Simulation summary

LAK on r2SCAN geometries predicts that a Ga atom (bonded to 4 O; to 5 O without the defect; 2.23 Å from the defect) at an O vacancy (charge +2; the missing O was bonded to 1 In and 3 Ga; nearest metals Ga at 2.1 Å, Ga at 2.2 Å, Ga at 2.3 Å, In at 2.5 Å and Ga at 3.1 Å) in a-InGaZnO (In:Ga:Zn = 1:4:1) (remark: such values missed their lab check; a learned potential made the glass; includes a lasting rearrangement of the glass) has a C_Q (e²qQ/h) of ⁷¹Ga of 11.7 MHz. r²SCAN gives a Ga atom (bonded to 4 O and 1 H; to 4 O without the defect; 1.79 Å from the defect) at an O vacancy holding one H (charge -1; as H on metal; the missing O was bonded to 3 Ga; nearest metals Ga at 1.8 Å, Ga at 1.8 Å, Ga at 2.6 Å, Ga at 3.4 Å and Ga at 3.5 Å) in amorphous In-Ga oxide (In:Ga = 1:5) (remark: such values missed their lab check; a learned potential made the glass; metals trap two of the electrons, and in HSE06 such forms are almost never as stable as charge +1; includes a lasting rearrangement of the glass) a C_Q (e²qQ/h) of ⁷¹Ga of 23.1 MHz and a quadrupolar asymmetry parameter ηQ of 0.72. HSE06 on r2SCAN geometries predicts that a Ga atom (bonded to 4 O; 3.74 Å from the defect) at interstitial H (charge -1; as H on metal; nearest metals Ga at 1.7 Å, Zn at 1.8 Å, Ga at 2.2 Å, Zn at 3.0 Å and Ga at 3.1 Å) in amorphous gallium zinc oxide with an atomic Ga:Zn ratio of 2:1 (remark: such values missed their lab check; a learned potential made the glass; usually not the lowest form at this charge) has a C_Q (e²qQ/h) of ⁷¹Ga of 13.5 MHz. HSE06 on r2SCAN geometries gives a Ga atom (bonded to 5 O; 3.61 Å from the defect) at an O vacancy (charge 0; the missing O was bonded to 2 In and 1 Ga; nearest metals In at 1.8 Å, Ga at 1.8 Å, In at 2.5 Å, Ga at 3.6 Å and Ga at 3.6 Å) in amorphous In-Ga oxide (In:Ga = 1:2) (remark: such values missed their lab check; a learned potential made the glass) a C_Q (e²qQ/h) of ⁷¹Ga of 6.3 MHz. HSE06 on r2SCAN geometries predicts that a Ga atom (bonded to 4 O; to 5 O without the defect; 2.33 Å from the defect) at an O vacancy (charge +2; the missing O was bonded to 3 Ga; nearest metals Ga at 2.2 Å, Ga at 2.3 Å, Ga at 2.4 Å, Ga at 2.9 Å and Ga at 3.3 Å) in amorphous gallium zinc oxide with an atomic Ga:Zn ratio of 5:1 (remark: such values missed their lab check; a learned potential made the glass) has a C_Q (e²qQ/h) of ⁷¹Ga of 12.8 MHz. r2SCAN with semicore states predicts that a Ga atom (bonded to 5 O at 1.90 to 2.02 Å) in amorphous Ga2O3 (defect-free, quenched sample 6) (remark: such values missed their lab check; a learned potential made the glass; the sign means little, as η is near 1) has a C_Q (e²qQ/h) of ⁷¹Ga of -20.2 MHz. LAK on r2SCAN geometries predicts that a Ga atom (bonded to 4 O; to 5 O without the defect; 2.29 Å from the defect) at an O vacancy (charge +2; the missing O was bonded to 1 In and 3 Ga; nearest metals Ga at 2.2 Å, Ga at 2.3 Å, Ga at 2.3 Å, In at 2.7 Å and Ga at 3.0 Å) in amorphous In-Ga oxide (In:Ga = 1:1) (remark: such values missed their lab check; a learned potential made the glass) has a C_Q (e²qQ/h) of ⁷¹Ga of 32.5 MHz. LAK on r2SCAN geometries predicts that a Ga atom (bonded to 4 O; 3.47 Å from the defect) at an O vacancy with one H 4.0 Å away (charge -1; as H on metal; the missing O was bonded to 1 Ga and 2 Zn; the metals nearest to the vacant site are Zn at 1.4 Å, Zn at 1.7 Å, Ga at 2.1 Å, Ga at 3.1 Å and Zn at 3.2 Å) in amorphous gallium zinc oxide with an atomic Ga:Zn ratio of 1:2 (remark: such values missed their lab check; a learned potential made the glass; metals trap two of the electrons, and in HSE06 such forms are almost never as stable as charge +1) has a C_Q (e²qQ/h) of ⁷¹Ga of 15.9 MHz. HSE06 on r2SCAN geometries gives a Ga atom (bonded to 5 O; 3.84 Å from the defect) at an O vacancy (charge +2; the missing O was bonded to 2 In and 2 Ga; nearest metals In at 1.8 Å, Ga at 2.1 Å, In at 2.2 Å, Ga at 2.6 Å and Ga at 3.4 Å) in amorphous indium gallium oxide with an atomic In:Ga ratio of 2:1 (remark: such values missed their lab check; a learned potential made the glass; includes a lasting rearrangement of the glass) a C_Q (e²qQ/h) of ⁷¹Ga of -16.9 MHz. r²SCAN gives a Ga atom (bonded to 5 O; 3.91 Å from the defect) (the lower in coupling of 2 such) at an O vacancy holding two H (charge +2; as one H on metal and a hydroxyl; the missing O was bonded to 1 In and 2 Ga; nearest metals Ga at 1.9 Å, In at 2.1 Å, Ga at 2.5 Å, In at 3.1 Å and Ga at 3.5 Å) in a-InGaZnO (In:Ga:Zn = 2:3:1) (remark: such values missed their lab check; a learned potential made the glass) a C_Q (e²qQ/h) of ⁷¹Ga of -13.7 MHz and a quadrupolar asymmetry parameter ηQ of 0.21. r²SCAN predicts that a Ga atom (bonded to 4 O; 3.43 Å from the defect) at an O vacancy holding one H (charge +1; as H on metal; the missing O was bonded to 2 In and 2 Ga; nearest metals Ga at 1.9 Å, In at 2.3 Å, Ga at 2.4 Å, In at 2.5 Å and Ga at 3.4 Å) in amorphous indium gallium oxide with an atomic In:Ga ratio of 3:1 (remark: such values missed their lab check; a learned potential made the glass; the structure isn't a minimum in HSE06; includes a lasting rearrangement of the glass) has a C_Q (e²qQ/h) of ⁷¹Ga of 14.1 MHz and a quadrupolar asymmetry parameter ηQ of 0.39. LAK on r2SCAN geometries gives a Ga atom (bonded to 4 O at 1.82 to 1.85 Å) in a-InGaZnO (In:Ga:Zn = 1:2:1) (defect-free quenched configuration #8) (remark: such values missed their lab check; a learned potential made the glass) a C_Q (e²qQ/h) of ⁷¹Ga of 13.5 MHz. r2SCAN with semicore states predicts that a Ga atom (bonded to 5 O at 1.85 to 2.16 Å) in amorphous In-Ga-Zn oxide (In:Ga:Zn = 1:3:2) (defect-free, quenched sample 8) (remark: such values missed their lab check; a learned potential made the glass) has a C_Q (e²qQ/h) of ⁷¹Ga of 18.4 MHz. HSE06 on r2SCAN geometries gives a Ga atom (bonded to 5 O; 3.25 Å from the defect) at interstitial H (charge -1; as H on metal; nearest metals Ga at 1.7 Å, In at 2.1 Å, In at 2.1 Å, In at 2.9 Å and Ga at 3.2 Å) in a-InGaZnO (In:Ga:Zn = 3:2:1) (remark: such values missed their lab check; a learned potential made the glass; usually not the lowest form at this charge) a C_Q (e²qQ/h) of ⁷¹Ga of 18.7 MHz. LAK on r2SCAN geometries predicts that a Ga atom (bonded to 4 O; 3.50 Å from the defect) at an O vacancy (charge 0; the missing O was bonded to 1 Ga and 2 Zn; nearest metals Ga at 1.4 Å, Zn at 1.5 Å, Zn at 1.8 Å, Ga at 3.3 Å and Ga at 3.4 Å) in amorphous Ga-Zn oxide (Ga:Zn = 1:1) (remark: such values missed their lab check; a learned potential made the glass) has a C_Q (e²qQ/h) of ⁷¹Ga of 26.3 MHz.